Computed values

1. InGaZnO₄ in a low-density amorphous state at 5.53 g/cm³, O atom (bonded to 1 In and 2 Ga at 1.80 to 2.17 Å), sample 3, generated by quenching, no defect introduced: DFT-r2SCAN (remark: such values missed their lab check; a learned potential made the glass) ¹⁷O NMR quadrupolar coupling parameter C_Q 4.36 MHz, asymmetry parameter η of the electric field gradient tensor 0.37
2. amorphous Ga₂O₃ (a-Ga₂O₃), O atom (bonded to 3 Ga; 3.73 Å from the defect) at an O vacancy (charge +2; the missing O was bonded to 3 Ga; nearest metals Ga at 1.9 Å, Ga at 2.1 Å, Ga at 2.3 Å, Ga at 3.0 Å and Ga at 3.1 Å): DFT-r2SCAN (remark: such values missed their lab check; a learned potential made the glass; includes a lasting rearrangement of the glass) ¹⁷O NMR quadrupolar coupling parameter C_Q 5.09 MHz, asymmetry parameter η of the electric field gradient tensor 0.50
3. amorphous 4:2:3 indium-gallium-zinc oxide, O atom (bonded to 2 In, 1 Ga and 1 Zn at 1.95 to 2.34 Å), sample 6, generated by quenching, no defect introduced: DFT-r2SCAN (remark: such values missed their lab check; a learned potential made the glass) ¹⁷O NMR quadrupolar coupling parameter C_Q 2.24 MHz, asymmetry parameter η of the electric field gradient tensor 0.87
4. amorphous 3:1:2 indium-gallium-zinc oxide, O atom (bonded to 2 In and 1 Ga; 2.76 Å from the defect) at interstitial H (charge +1; as a hydroxyl; nearest metals Zn at 2.5 Å, In at 2.5 Å, Zn at 2.7 Å, In at 2.8 Å and Ga at 3.5 Å): LAK on r2SCAN geometries (remark: such values missed their lab check; a learned potential made the glass; includes a lasting rearrangement of the glass) ¹⁷O NMR quadrupolar coupling parameter C_Q 4.58 MHz
5. amorphous 1:1:4 indium-gallium-zinc oxide, O atom (bonded to 1 In, 1 Ga and 1 Zn; 2.55 Å from the defect) at an O vacancy holding two H (charge +2; as one H on metal and a hydroxyl; the missing O was bonded to 2 Ga and 1 Zn; nearest metals Ga at 1.8 Å, Zn at 1.9 Å, Ga at 2.0 Å, Ga at 3.2 Å and Ga at 3.4 Å): LAK on r2SCAN geometries (remark: such values missed their lab check; a learned potential made the glass) ¹⁷O NMR quadrupolar coupling parameter C_Q -4.18 MHz
6. amorphous In-Ga-Zn oxide (In:Ga:Zn = 2:1:2), O atom (bonded to 1 In and 2 Zn; 3.01 Å from the defect) at an O vacancy holding one H (charge +1; as H on metal; the missing O was bonded to 2 In and 2 Zn; nearest metals In at 2.1 Å, In at 2.3 Å, Zn at 2.5 Å, Zn at 3.1 Å and In at 3.7 Å): LAK on r2SCAN geometries (remark: such values missed their lab check; a learned potential made the glass) ¹⁷O NMR quadrupolar coupling parameter C_Q 4.36 MHz
7. amorphous 5:1:3 indium-gallium-zinc oxide, O atom (bonded to 1 Ga and 2 Zn; 3.09 Å from the defect) at interstitial H (charge -1; as H on metal; nearest metals In at 1.8 Å, Zn at 1.9 Å, In at 2.7 Å, Zn at 2.8 Å and Zn at 3.6 Å): LAK on r2SCAN geometries (remark: such values missed their lab check; a learned potential made the glass; usually not the lowest form at this charge) ¹⁷O NMR quadrupolar coupling parameter C_Q 4.72 MHz
8. amorphous 4:1:1 indium-gallium-zinc oxide, O atom (bonded to 4 In at 2.11 to 2.21 Å), sample 1, generated by quenching, no defect introduced: DFT-r2SCAN (remark: such values missed their lab check; a learned potential made the glass) ¹⁷O NMR quadrupolar coupling parameter C_Q -1.53 MHz, asymmetry parameter η of the electric field gradient tensor 0.70
9. amorphous In-Ga-Zn oxide (In:Ga:Zn = 1:3:6), O atom (bonded to 1 In and 3 Zn; 1.89 Å from the defect) at an O vacancy holding one H (charge -1; as H on metal; the missing O was bonded to 1 In and 2 Zn; nearest metals Zn at 1.8 Å, In at 2.1 Å, Zn at 2.8 Å, Zn at 2.8 Å and Zn at 3.0 Å): LAK on r2SCAN geometries (remark: such values missed their lab check; a learned potential made the glass; it may ionize in a larger cell; metals trap two of the electrons, and in HSE06 such forms are almost never as stable as charge +1) ¹⁷O NMR quadrupolar coupling parameter C_Q -1.78 MHz
10. amorphous InZnO_x (In/Zn = 1/3), O atom (bonded to 2 In and 2 Zn; 2.94 Å from the defect) at an O vacancy (charge +2; the missing O was bonded to 2 In and 2 Zn; nearest metals In at 2.2 Å, Zn at 2.5 Å, Zn at 2.5 Å, In at 2.7 Å and In at 3.2 Å): DFT-r2SCAN (remark: such values missed their lab check; a learned potential made the glass) ¹⁷O NMR quadrupolar coupling parameter C_Q -3.16 MHz, asymmetry parameter η of the electric field gradient tensor 0.81
11. amorphous In₂O₃ (a-In₂O₃), O atom (bonded to 3 In; 3.06 Å from the defect) at an O vacancy (charge +2; the missing O was bonded to 3 In; nearest metals In at 2.5 Å, In at 2.9 Å, In at 3.2 Å, In at 3.6 Å and In at 3.8 Å): HSE06 on r2SCAN geometries (remark: such values missed their lab check; a learned potential made the glass; includes a lasting rearrangement of the glass) ¹⁷O NMR quadrupolar coupling parameter C_Q -4.67 MHz
12. amorphous InZnO_x (In/Zn = 1/1), O atom (bonded to 3 In and 1 Zn; 3.87 Å from the defect) at interstitial H (charge -1; as a hydroxyl; nearest metals Zn at 2.4 Å, Zn at 2.4 Å, Zn at 2.5 Å, In at 2.7 Å and In at 3.0 Å): LAK on r2SCAN geometries (remark: such values missed their lab check; a learned potential made the glass; it may ionize in a larger cell; metals trap two of the electrons, and in HSE06 such forms are almost never as stable as charge +1) ¹⁷O NMR quadrupolar coupling parameter C_Q 2.86 MHz
13. amorphous 10:1:1 indium-gallium-zinc oxide, O atom (bonded to 4 In at 2.16 to 2.23 Å) (the higher in coupling of 2 such), sample 2, generated by quenching, no defect introduced: HSE06 on r2SCAN geometries (remark: such values missed their lab check; a learned potential made the glass) ¹⁷O NMR quadrupolar coupling parameter C_Q 1.76 MHz
14. amorphous In-Ga oxide (In:Ga = 1:2), O atom (bonded to 1 In and 2 Ga; 3.96 Å from the defect) at interstitial H (charge -1; as a hydroxyl; nearest metals Ga at 2.3 Å, Ga at 2.5 Å, In at 2.7 Å, Ga at 2.9 Å and In at 3.1 Å): HSE06 on r2SCAN geometries (remark: such values missed their lab check; a learned potential made the glass; metals trap two of the electrons, and in HSE06 such forms are almost never as stable as charge +1) ¹⁷O NMR quadrupolar coupling parameter C_Q 5.73 MHz
15. amorphous 3:1:1 indium-gallium-zinc oxide, O atom (bonded to 1 In, 1 Ga and 1 Zn; 2.44 Å from the defect) at interstitial H (charge -1; as H on metal; nearest metals Ga at 1.7 Å, In at 1.8 Å, Zn at 2.7 Å, In at 3.2 Å and In at 3.3 Å): LAK on r2SCAN geometries (remark: such values missed their lab check; a learned potential made the glass; usually not the lowest form at this charge) ¹⁷O NMR quadrupolar coupling parameter C_Q 3.34 MHz
16. amorphous In-Ga oxide (In:Ga = 1:5), O atom (bonded to 1 In and 3 Ga; 3.67 Å from the defect) at interstitial H (charge +1; as a hydroxyl; nearest metals Ga at 2.4 Å, Ga at 2.6 Å, In at 2.7 Å, Ga at 2.9 Å and Ga at 3.6 Å): LAK on r2SCAN geometries (remark: such values missed their lab check; a learned potential made the glass; the sign means little, as η is near 1) ¹⁷O NMR quadrupolar coupling parameter C_Q 1.53 MHz
17. amorphous In-Ga oxide (In:Ga = 1:1), O atom (bonded to 3 In and 1 Ga; 3.36 Å from the defect) at interstitial H (charge +1; as a hydroxyl; nearest metals In at 2.6 Å, In at 2.7 Å, In at 2.7 Å, In at 3.0 Å and Ga at 3.0 Å): LAK on r2SCAN geometries (remark: such values missed their lab check; a learned potential made the glass; includes a lasting rearrangement of the glass) ¹⁷O NMR quadrupolar coupling parameter C_Q 3.13 MHz
18. amorphous In-Ga-Zn oxide (In:Ga:Zn = 1:3:2), O atom (bonded to 1 In, 1 Ga and 2 Zn; 2.69 Å from the defect) at an O vacancy (charge +2; the missing O was bonded to 1 In and 2 Ga; nearest metals Ga at 2.2 Å, In at 2.6 Å, Ga at 3.0 Å, Zn at 3.4 Å and In at 3.5 Å): LAK on r2SCAN geometries (remark: such values missed their lab check; a learned potential made the glass; includes a lasting rearrangement of the glass) ¹⁷O NMR quadrupolar coupling parameter C_Q -3.01 MHz
19. amorphous 1:2:1 indium-gallium-zinc oxide, O atom (bonded to 3 Ga; 3.10 Å from the defect) at an O vacancy holding one H (charge -1; as H on metal; the missing O was bonded to 1 In, 1 Ga and 1 Zn; nearest metals Ga at 1.7 Å, In at 2.1 Å, Zn at 2.5 Å, Ga at 2.9 Å and Ga at 3.1 Å): DFT-r2SCAN (remark: such values missed their lab check; a learned potential made the glass; it may ionize in a larger cell; metals trap two of the electrons, and in HSE06 such forms are almost never as stable as charge +1) ¹⁷O NMR quadrupolar coupling parameter C_Q 4.47 MHz, asymmetry parameter η of the electric field gradient tensor 0.38
20. amorphous InGaO_x (In/Ga = 3/1), O atom (bonded to 3 In at 2.03 to 2.10 Å), sample 1, generated by quenching, no defect introduced: DFT-r2SCAN (remark: such values missed their lab check; a learned potential made the glass) ¹⁷O NMR quadrupolar coupling parameter C_Q 3.48 MHz, asymmetry parameter η of the electric field gradient tensor 0.62
21. amorphous 2:2:1 indium-gallium-zinc oxide, O atom (bonded to 2 In and 2 Ga at 1.88 to 2.36 Å), sample 6, generated by quenching, no defect introduced: DFT-r2SCAN (remark: such values missed their lab check; a learned potential made the glass) ¹⁷O NMR quadrupolar coupling parameter C_Q -4.00 MHz, asymmetry parameter η of the electric field gradient tensor 0.68
22. amorphous InGaO_x (In/Ga = 2/1), O atom (bonded to 2 In and 2 Ga; to 3 In and 1 Ga without the defect; 2.69 Å from the defect) at interstitial H (charge +1; as a hydroxyl; nearest metals Ga at 2.3 Å, Ga at 2.5 Å, In at 2.7 Å, In at 3.1 Å and In at 3.3 Å): HSE06 on r2SCAN geometries (remark: such values missed their lab check; a learned potential made the glass; includes a lasting rearrangement of the glass) ¹⁷O NMR quadrupolar coupling parameter C_Q -1.83 MHz